HSE06 on r2SCAN geometries predicts that an H atom (of a hydroxyl; nearest O at 0.986 and 1.75 Å; its O has In at 2.19 Å (which has 6 O), In at 2.23 Å (5 O), In at 2.23 Å (5 O)) at interstitial H (charge +1; as a hydroxyl; nearest metals Zn at 2.3 Å, In at 2.6 Å, In at 2.7 Å, In at 2.7 Å and In at 2.8 Å) in a-InZnO (In:Zn = 2:1) (remark: such values missed their lab check, which had only other elements; a learned potential made the glass; the structure isn't a minimum in HSE06) has a ²H quadrupolar coupling constant (C_Q) of 0.226 MHz and a η<sub>Q</sub> of 0.05.
LAK on r2SCAN geometries predicts that an H atom (neighbours Ga at 1.54 Å (which has 3 O); nearest O at 2.32 and 2.71 Å) at interstitial H (charge -1; as H on metal; nearest metals Ga at 1.5 Å, Ga at 2.6 Å, Ga at 3.4 Å, Ga at 3.4 Å and Ga at 3.5 Å) in a-Ga<sub>2</sub>O<sub>3</sub> (remark: such values missed their lab check, which had only other elements; a learned potential made the glass; usually not the lowest form at this charge) has a ²H quadrupolar coupling constant (C_Q) of 0.080 MHz and a η<sub>Q</sub> of 0.06.
HSE06 on r2SCAN geometries gives an H atom (of a hydroxyl; nearest O at 0.973 and 2.01 Å; its O has Ga at 1.87 Å (which has 4 O), In at 2.24 Å (6 O), Zn at 2.49 Å (4 O)) at interstitial H (charge +1; as a hydroxyl; nearest metals Ga at 2.3 Å, Ga at 2.6 Å, In at 2.7 Å, Zn at 3.0 Å and Ga at 3.2 Å) in a-InGaZnO (In:Ga:Zn = 1:4:1) (remark: such values missed their lab check, which had only other elements; a learned potential made the glass) a ²H quadrupolar coupling constant (C_Q) of 0.272 MHz and a η<sub>Q</sub> of 0.08.
LAK on r2SCAN geometries predicts that an H atom (of a hydroxyl; nearest O at 0.977 and 1.81 Å; its O has Ga at 1.91 Å (which has 5 O), Zn at 1.91 Å (4 O)) at interstitial H (charge -1; as a hydroxyl; nearest metals Ga at 2.3 Å, Zn at 2.4 Å, Ga at 2.6 Å, Ga at 3.1 Å and Zn at 3.2 Å) in a-GaZnO (Ga:Zn = 5:1) (remark: such values missed their lab check, which had only other elements; a learned potential made the glass; metals trap two of the electrons) has a ²H quadrupolar coupling constant (C_Q) of 0.252 MHz and a η<sub>Q</sub> of 0.13.